| crystal | case | theory | remark | ΔE<sub>removal</sub> at the most favorable site found, with any ligands drawn from the surface [eV] |
|---|---|---|---|---|
| HCl-adsorbed GaAs(110) (surface density 2.2 HCl nm⁻², no preadsorbed species) | removal of one surface atom as GaCl(g), in-plane supercell area: 1.35 nm2 | rev-vdW-DF2//r2SCAN+rVV10 | not checked against measurements; an upper bound | 2.19 |
| initially bare WO<sub>3</sub>(001) (monoclinic phase) + 5.5 HCl/nm² adsorbed | removal of one surface atom as WO2Cl2(g), in-plane supercell area: 1.08 nm2 | RPBE//r2SCAN+rVV10 | not checked against measurements; an upper bound | 0.78 |
| ZrN (100) surface, bare before adsorption, with 1.2 × 10¹⁴ Cl atoms/cm² adsorbed | removal of one surface atom as ZrCl(g), in-plane supercell area: 0.84 nm2 | RPBE//r2SCAN+rVV10 | not checked against measurements; an upper bound | 7.66 |
| α-quartz SiO2(10-10) with 7.6 vicinal silanols per nm², after replacing 7.6 OH per nm² by F | removal of one surface atom as SiF4(g), 1.31 nm² cell | RPBE//r2SCAN+rVV10 | not checked against measurements; an upper bound | 7.07 |
| W(110), with half a layer of O in threefold hollows (2×1), after adsorbing 7.1 F per nm² | removal of one surface atom as WOF4(g), 1.13 nm² cell | RPBE//r2SCAN+rVV10 | not checked against measurements; a rebuilt layer, which a real surface needn't reach; an upper bound | 1.90 |
| diamond(111), with one H on each top C atom, after replacing 9.1 H per nm² by F | removal of one surface atom as CF2(g), in-plane supercell area: 0.88 nm2 | RPBE//r2SCAN+rVV10 | not checked against measurements; an upper bound | 7.18 |
| (2×1)-reconstructed Ge(100) with OH/H-capped dimers (one of each per dimer, every OH on the same side of the row) after OH→Cl exchange of 2.3 per nm² | removal of one surface atom as GeCl2(g), in-plane supercell area: 1.28 nm2 | HSE06//r2SCAN+rVV10 | not checked against measurements; an upper bound | 3.46 |
| Br-adsorbed Mo(211) (θ = 16.5 Br/nm², initially adsorbate-free surface) | removal of one surface atom as MoBr5(g), in-plane supercell area: 0.97 nm2 | RPBE//r2SCAN+rVV10 | not checked against measurements; a rebuilt layer, which a real surface needn't reach; an upper bound | -0.01 |
| initially bare Si(100), with buckled dimers (p(2×2)), after adsorbing 5.1 HBr per nm² | removal of one surface atom as SiBr2(g), 1.18 nm² cell | HSE06//r2SCAN+rVV10 | not checked against measurements; a rebuilt layer, which a real surface needn't reach; an upper bound | 1.50 |
| fluorinated hexagonal La<sub>2</sub>O<sub>3</sub>(0001) with F in a reconstructed form, loaded with 3.3 HF molecules per nm² | removal of one surface atom as LaF3(g), in-plane supercell area: 1.20 nm2 | r2SCAN+rVV10 | not checked against measurements; a rebuilt layer, which a real surface needn't reach; an upper bound | 5.62 |
| initially clean amorphous HfO<sub>2</sub> after adsorption of 15.1 HF/nm² | removal of one surface atom as H2O(g), in-plane supercell area: 1.20 nm2 | RPBE//r2SCAN+rVV10 | not checked against measurements; a rebuilt layer, which a real surface needn't reach; an upper bound; one patch of a glass that a learned potential made | 0.51 |
| initially bare Au(100), after adsorbing 17.8 F per nm² | removal of one surface atom as AuF3(g), 1.34 nm² cell | r2SCAN+rVV10 | not checked against measurements; a rebuilt layer, which a real surface needn't reach; an upper bound | 2.78 |
| MgO(111) pre-hydroxylated to 13.1 bridging OH per nm², with 1.1 HCl per nm² subsequently adsorbed | removal of one surface atom as H2O(g), in-plane supercell area: 0.92 nm2 | rev-vdW-DF2//r2SCAN+rVV10 | not checked against measurements; an upper bound | 0.68 |
| H-adsorbed Ag(111) (θ = 27.8 H/nm², initially adsorbate-free surface) | removal of one surface atom as AgH(g), in-plane supercell area: 0.86 nm2 | RPBE//r2SCAN+rVV10 | not checked against measurements; a rebuilt layer, which a real surface needn't reach; an upper bound | 1.63 |
| GaN(10-10) with a 1:1 F:Ga and 1:1 H:N top-layer termination, after HF adsorption of 2.0 nm⁻² | removal of one surface atom as GaF3(g), in-plane supercell area: 0.99 nm2 | HSE06//r2SCAN+rVV10 | not checked against measurements; an upper bound | 2.95 |
| HCl-covered 4H-SiC(11-20) (14.9 HCl per nm², starting from the bare surface) | removal of one surface atom as SiCl3(g), in-plane supercell area: 1.07 nm2 | RPBE//r2SCAN+rVV10 | not checked against measurements; a rebuilt layer, which a real surface needn't reach; an upper bound | 1.69 |
| amorphous InGaZnO<sub>4</sub> with OH (rearranged, 5.2 HCl adsorbed per nm²) | removal of one surface atom as GaCl3(g), in-plane supercell area: 1.16 nm2 | RPBE//r2SCAN+rVV10 | not checked against measurements; a rebuilt layer, which a real surface needn't reach; an upper bound; one patch of a glass that a learned potential made | 2.05 |
| rearranged form of amorphous Si3N4 with F and NH, after adsorbing 5.2 HF per nm² | removal of one surface atom as SiF4(g), 1.16 nm² cell | rev-vdW-DF2//r2SCAN+rVV10 | not checked against measurements; a rebuilt layer, which a real surface needn't reach; an upper bound; one patch of a glass that a learned potential made | 2.98 |
| initially bare tetragonal SrTiO3(001), TiO2-ended, after adsorbing 2.5 HBr per nm² | removal of one surface atom as H2O(g), 1.21 nm² cell | rev-vdW-DF2//r2SCAN+rVV10 | not checked against measurements; a rebuilt layer, which a real surface needn't reach; an upper bound | 1.52 |
| initially bare NbN(100), after replacing 10.3 N per nm² by 3 F each | removal of one surface atom as Nb(g), 0.78 nm² cell | rev-vdW-DF2//r2SCAN+rVV10 | not checked against measurements; a rebuilt layer, which a real surface needn't reach; an upper bound; the slab may be too thin | 9.07 |
| rearranged form of bare C54-TiSi2(001), after adsorbing 7.7 Cl per nm² | removal of one surface atom as TiCl4(g), 1.57 nm² cell | RPBE//r2SCAN+rVV10 | not checked against measurements; a rebuilt layer, which a real surface needn't reach; an upper bound | -0.46 |
| surface formed by adsorbing 7.1 S per nm² on clean NiSi(010) (Miller indices in the Pnma cell whose shortest axis is b) | removal of one surface atom as Ni(g), in-plane supercell area: 1.13 nm2 | rev-vdW-DF2//r2SCAN+rVV10 | not checked against measurements; a rebuilt layer, which a real surface needn't reach; an upper bound; the starting surface has a lower form | 6.01 |
| F-adsorbed Cu(100) (θ = 3.9 F/nm², initially adsorbate-free surface) | removal of one surface atom as CuF2(g), in-plane supercell area: 1.01 nm2 | rev-vdW-DF2//r2SCAN+rVV10 | not checked against measurements; an upper bound | 3.70 |
| AlN(10-10), with one OH on each top Al and one H on each top N, after adsorbing 6.5 HCl per nm² | removal of one surface atom as NH3(g), 0.93 nm² cell | HSE06//r2SCAN+rVV10 | not checked against measurements; a rebuilt layer, which a real surface needn't reach; an upper bound; the starting surface has a lower form | 0.52 |
| initially bare rutile GeO2(110), after replacing 2.8 O per nm² by 2 F each | removal of one surface atom as GeF4(g), 1.07 nm² cell | rev-vdW-DF2//r2SCAN+rVV10 | not checked against measurements; an upper bound; sensitive to the slab's thickness | 3.48 |
| initially bare HfN(100), after adsorbing 1.2 F per nm² | removal of one surface atom as HfF(g), 0.81 nm² cell | RPBE//r2SCAN+rVV10 | not checked against measurements; an upper bound | 6.77 |
| Br-adsorbed Ru(10-10) (θ = 6.5 Br/nm², initially adsorbate-free surface) | removal of one surface atom as RuBr4(g), in-plane supercell area: 0.92 nm2 | RPBE//r2SCAN+rVV10 | not checked against measurements; an upper bound; its electronic state is in doubt; r2SCAN+rVV10's magnetism here may be an artefact | 6.25 |
| initially bare In0.5Ga0.5As(110), after adsorbing 16.5 Cl per nm² | removal of one surface atom as In(g), 1.46 nm² cell | RPBE//r2SCAN+rVV10 | not checked against measurements; a rebuilt layer, which a real surface needn't reach; an upper bound; the alloy is an ordered stand-in | 3.17 |
| previously adsorbate-free (110) face of rutile-structure SnO<sub>2</sub> loaded with 7.0 HBr per square nanometer | removal of one surface atom as SnBr4(g), in-plane supercell area: 1.29 nm2 | rev-vdW-DF2//r2SCAN+rVV10 | not checked against measurements; a rebuilt layer, which a real surface needn't reach; an upper bound; sensitive to the slab's thickness | 2.42 |
| I-adsorbed Al(100) (θ = 12.6 I/nm², initially adsorbate-free surface) | removal of one surface atom as AlI2(g), in-plane supercell area: 1.27 nm2 | r2SCAN+rVV10 | not checked against measurements; a lower structure may exist; a rebuilt layer, which a real surface needn't reach; an upper bound | 1.67 |
| N-adsorbed Ir(100) (θ = 13.6 N/nm², initially adsorbate-free surface) | removal of one surface atom as Ir(g), in-plane supercell area: 1.18 nm2 | rev-vdW-DF2//r2SCAN+rVV10 | not checked against measurements; a rebuilt layer, which a real surface needn't reach; an upper bound | 8.94 |